DFT results

The reaction GeCl2(g) + H* → GeHCl2* (insertion in a surface bond) at a surface Si atom on H-covered Si(110) (1.25 nm² cell) was studied in rev-vdW-DF2//r2SCAN+rVV10 (remark: not checked against measurements), where its adsorption energy before reaction (negative if bound) equals -0.49 eV and its reaction energy (from the separated reactants to the product) equals -0.62 eV.

Within HSE06-D3(BJ)//r2SCAN+rVV10 with a ωB97M-V cluster correction, the etch step (*O)3SiF + HF(g) → (*O)2SiF2 + *OH (HF breaking the Si-O back bond) on α-cristobalite SiO2(101) slab terminated with F at an areal density of 4.9 nm⁻² (1.63 nm² supercell) (remark: not checked against measurements) is found to have an adsorption energy before reaction (negative if bound) of -0.18 eV and a reaction energy (from the separated reactants to the product) of 0.14 eV.

The reaction Ge2H6(g) + H* → GeH3* + GeH4(g) (exchange with a surface group; the molecule's Ge atom gives one of its own H atoms to the leaving group, and takes the surface's) at a surface Si atom on hydrogen-passivated silicon (001) 2×1 surface with one buried Ge atom just under the reaction site (surface cell area 2.36 nm²) was studied in HSE06-D3(BJ)//r2SCAN+rVV10 (remark: not checked against measurements), where its adsorption energy before reaction (negative if bound) equals -0.54 eV, its reaction energy (from the separated reactants to the separated products) equals -0.26 eV, its reaction energy (from the separated reactants to the adsorbed products, before desorption) equals -0.48 eV and its desorption energy of the gaseous product equals 0.22 eV.